{"compound": "C vacancy near the interface of SiO2 on 4H-SiC(11-20)", "system": "in 4H-SiC, 3.8 Å from interface 1, site coordinated by 4 Si", "method": "HSE06", "remark": "one site in one model; a metastable level; this method missed its lab check", "Franck–Condon level for 0 → -1 above the valence band top of 4H-SiC [eV]": 3.35, "lattice relaxation energy following the vertical 0 → -1 transition [eV]": 0.52, "Franck–Condon level for -1 → 0 above the valence band top of 4H-SiC [eV]": 2.15, "lattice relaxation energy following the vertical -1 → 0 transition [eV]": 0.68, "configuration coordinate displacement ΔQ for the 0/-1 transition [amu^½ Å]": 2.4}